| Crystal | Case | Theory | Remark | Result |
|---|---|---|---|---|
| the reaction COOH* → CO2* + H* on Ir(111) | - | RPBE//rev-vdW-DF2 | - | activation energy from the adsorbed reactant 1.10 eV |
| the reaction cyclo[C(CH3)(SiI2)CHCHCHCH]* → cyclo[C(CH3)(SiI)CHCHCHCH]* + I* on Si-terminated PtSi(011) (axes b < a < c) | - | r2SCAN+rVV10//rev-vdW-DF2 | the same calculation in rev-vdW-DF2 missed its lab check; the saddle has no imaginary mode on a rigid slab | activation energy from the adsorbed reactant 0.57 eV |
| reaction Al(N(CH3)2)2(Me-amd)* → Al(N(CH3)2)(Me-amd)* + N(CH3)2* on Al-terminated RuAl(100) | Me-amd: N,N'-dimethylacetamidinate | RPBE//rev-vdW-DF2 | - | activation energy from the adsorbed reactant 0.81 eV; TS energy vs. gas-phase reactant 0.15 eV |
| CH2CCH* dissociation to CHCCH* + H* over ε-TaN(10-11) with N termination | - | optB88-vdW//rev-vdW-DF2 | the same calculation in rev-vdW-DF2 missed its lab check | activation energy from the adsorbed reactant 1.74 eV |
| the reaction Ti(CH3CH(CH3)O)2* → Ti(CH3CH(CH3)O)(CH3C(CH3)O)* + H* on Si-terminated C54-TiSi2(111) | - | optB88-vdW//rev-vdW-DF2 | the same calculation in rev-vdW-DF2 missed its lab check; the barrier may be too low, as DFT didn't follow the whole path | activation energy from the adsorbed reactant 1.29 eV |
| CH2CH2OH(ads) → CH2CHOH(ads) + H(ads) on the Rh(111) surface | - | rev-vdW-DF2 | this method missed its lab check | activation energy from the adsorbed reactant 0.54 eV |
| reaction Ti(cyclo[CCHCHCHCHCH])(C6H6)* → Ti(C6H6)* + cyclo[CCHCHCHCHCH]* on Al-terminated γ-TiAl(110) | - | rev-vdW-DF2 | this method missed its lab check; the program warned about an electronic state | activation energy from the adsorbed reactant 0.16 eV |
| reaction (Cp)* → CHCHCHCHCH* on Co/Si-terminated CoSi(100) | - | optB88-vdW//rev-vdW-DF2 | the same calculation in rev-vdW-DF2 missed its lab check; the barrier may be too low, as DFT didn't follow the whole path | activation energy from the adsorbed reactant 1.09 eV |
| the reaction cyclo[C(CH2CH3)(SiH2)CHCHCHCH]* → (EtCp)* + SiH2* on Si-terminated NiSi2(111) | - | optB88-vdW//rev-vdW-DF2 | the same calculation in rev-vdW-DF2 missed its lab check | activation energy from the adsorbed reactant 1.05 eV |
| the reaction SiH2N(C(CH3)(NCH3))(CH3)* → SiHN(C(CH3)(NCH3))(CH3)* + H* on Si-terminated CoSi2(111) | - | r2SCAN+rVV10//rev-vdW-DF2 | the same calculation in rev-vdW-DF2 missed its lab check | activation energy from the adsorbed reactant 0.59 eV |
| the reaction TiHCl3* → TiCl3* + H* on Al-terminated Al3Ti(110) | - | RPBE//rev-vdW-DF2 | - | activation energy from the adsorbed reactant 0.71 eV |
| the reaction SiHI* → SiI* + H* on Si-terminated ZrSi2(021) (axes c < a < b) | - | RPBE//rev-vdW-DF2 | - | activation energy from the adsorbed reactant 0.24 eV |
| reaction Mo(N(CH3)2)* → Mo* + N(CH3)2* on Si-terminated hexagonal MoSi2(10-11) | - | r2SCAN+rVV10//rev-vdW-DF2 | the same calculation in rev-vdW-DF2 missed its lab check; the saddle has no imaginary mode on a rigid slab | activation energy from the adsorbed reactant 0.86 eV |
| reaction W(N(CH3)2)2* → W(N(CH3)2)* + N(CH3)2* on Si-terminated tetragonal WSi2(112) | - | optB88-vdW//rev-vdW-DF2 | the same calculation in rev-vdW-DF2 missed its lab check | activation energy from the adsorbed reactant 0.37 eV |
| C2 dissociation (C2* → 2 C*) on the mixed Al/Rh termination of RhAl(110) | - | optB88-vdW//rev-vdW-DF2 | the same calculation in rev-vdW-DF2 missed its lab check; only an estimate, as no saddle converged | activation energy from the adsorbed reactant 2.84 eV |
| the reaction N2H4* → 2 NH2* on Mo(110) precovered with 12.5 NH per nm² | 1.12 nm² cell | r2SCAN+rVV10//rev-vdW-DF2 | the same calculation in rev-vdW-DF2 missed its lab check on clean surfaces' barriers; the barrier may be too high, as the path starts above the reactants' lowest state | activation energy from the adsorbed reactant 1.24 eV; reverse activation energy relative to the separately adsorbed products 3.75 eV; TS energy vs. gas-phase reactant 0.36 eV; transition-state energy relative to that on the clean surface, both referenced to the gas phase 1.85 eV |
| Mo(NH)F5* → MoNF5* + H* on the Mo/N-terminated β-Mo2N(001) surface | - | r2SCAN+rVV10//rev-vdW-DF2 | the same calculation in rev-vdW-DF2 missed its lab check; may include the slab's own magnetism | activation energy from the adsorbed reactant 0.90 eV |
| reaction RuO(PhEt)* → Ru(PhEt)* + O* on Ru(10-11) | PhEt: ethylbenzene | optB88-vdW//rev-vdW-DF2 | the same calculation in rev-vdW-DF2 missed its lab check | activation energy from the adsorbed reactant 0.21 eV |
| fragmentation of the cyclic adsorbate C(CH2CH3)(SiI2)CHCHCHCH into ethyl-Cp and SiI2 adspecies on the nickel/silicon-terminated (111) facet of NiSi | - | optB88-vdW//rev-vdW-DF2 | the same calculation in rev-vdW-DF2 missed its lab check | activation energy from the adsorbed reactant 0.51 eV |
| the reaction BC* → B* + C* on Ni-terminated δ-Ni2Si(100) (axes b < a < c) | - | rev-vdW-DF2 | this method missed its lab check | activation energy from the adsorbed reactant 1.32 eV |
| the reaction Al(CH3CH(CH2)CH3)2(Me-amd)* → Al(CH3CH(CH2)CH3)(Me-amd)* + CH3CH(CH2)CH3* on Al/Sc-terminated Al3Sc(111) | Me-amd: N,N'-dimethylacetamidinate | optB88-vdW//rev-vdW-DF2 | the same calculation in rev-vdW-DF2 missed its lab check | activation energy from the adsorbed reactant 0.69 eV; TS energy vs. gas-phase reactant -1.02 eV |
| reaction CH4* → CH3* + H* on Al-terminated θ-CuAl2(001) precovered with 4.1 CH3 per nm² | supercell area of 1.46 nm² | RPBE//rev-vdW-DF2 | the surface itself rearranges | activation energy from the adsorbed reactant 1.71 eV; reverse activation energy relative to the separately adsorbed products 1.22 eV; TS energy vs. gas-phase reactant 1.69 eV; transition-state energy relative to that on the clean surface, both referenced to the gas phase 0.04 eV |
| AlI* → Al* + I* on Cu(111) | - | RPBE//rev-vdW-DF2 | an earlier saddle may be higher | activation energy from the adsorbed reactant 0.73 eV; TS energy vs. gas-phase reactant -1.07 eV |
| the reaction CCHCHCHCHC* → CHCHCHC* + CHC* on Si-terminated Mo3Si(110) | - | rev-vdW-DF2 | this method missed its lab check | activation energy from the adsorbed reactant 1.43 eV |
| decomposition of TiHN* to TiN* and H* on the N/Ti-terminated (100) surface of TiN | - | rev-vdW-DF2 | this method missed its lab check | activation energy from the adsorbed reactant 1.39 eV |
| *AlH(CH3) → *Al(CH3) + *H on the Al/Co-terminated CoAl(110) facet | - | optB88-vdW//rev-vdW-DF2 | the same calculation in rev-vdW-DF2 missed its lab check | activation energy from the adsorbed reactant 0.03 eV |
| decomposition of adsorbed CHNH2 to adsorbed NH2 and adsorbed CH on the W(110) surface | - | RPBE//rev-vdW-DF2 | - | activation energy from the adsorbed reactant 0.45 eV |